Simulation summary

crystal  symmetry  theory  result
Pt8PdRh4  No. 12  r²SCAN  resistivity times mean free path along worst axis 7.98 ×10⁻¹⁶ Ω m²; spin polarisation of current 0.0 %
Ca2ScPd4Sn3  P-4m2  r²SCAN  resistivity times mean free path along worst axis 44.3 ×10⁻¹⁶ Ω m²
Ga8Zn  No. 139  r²SCAN  resistivity times mean free path along worst axis 7.08 ×10⁻¹⁶ Ω m²
Zn3Pt4Sc  No. 139  r²SCAN  resistivity times mean free path along worst axis 20.0 ×10⁻¹⁶ Ω m²
In6Rh4La  No. 121  r²SCAN  resistivity times mean free path along worst axis 33.9 ×10⁻¹⁶ Ω m²
GaCrNbC  No. 187  r²SCAN  resistivity times mean free path along worst axis 894 ×10⁻¹⁶ Ω m²
Zr2CuGa3  Fmmm  r²SCAN  resistivity times mean free path along worst axis 32.5 ×10⁻¹⁶ Ω m²
GaZn2La6  No. 69  r²SCAN  resistivity times mean free path along worst axis 22.9 ×10⁻¹⁶ Ω m²; spin polarisation of current 0.0 %